DFT results

We ran r2SCAN on the recoil ejection of C from the surface of 4H-SiC(0001) (H-covered, one H atop each uppermost Si) (kick along the outward normal to the C atom, which has 4 C-Si bonds to the surface and lies 2.10 Å below the highest atom, 0.98 nm² cell at 0 K) and found that its average C-Si bond length to the surface before the kick is 1.88 Å.